Computed values

Within HSE06@PBE, CaRb2H4(001) [I4/mmm, tetragonal] (21.9 Å film) is found to have an ionization energy of 4.79 eV.